According to optB88-vdW//rev-vdW-DF2, AlH3Cl* + MoCl3* → MoHCl3* + AlH2Cl* on Mo(110) (remark: this method puts whole depositions too far uphill; a bond is so stretched that an adsorbate may be little more than its pieces) has a ΔE of reaction with adsorbates at infinite separation of -1.03 eV.
According to RPBE//rev-vdW-DF2, the reaction Ru(chd)(CO)* → Ru(CO)* + chd* on Ru(10-15) (chd: 1,3-cyclohexadiene) (remark: this method puts whole depositions too far uphill) has a ΔE of reaction with adsorbates at infinite separation of -0.50 eV.